Simulation summary

Formula & Symmetry & Theory & Result \\
\hline
monoclinic ordered BiTe$_{0.5}$Se$_{2.5}$ & Pm, monoclinic & r²SCAN+rVV10 & ΔE$_{f}$ -0.16 eV atom⁻¹ \\
Os2HfSi & Fm-3m & DFT-r2SCAN & magnetic moment per atom 0.00 μB per atom \\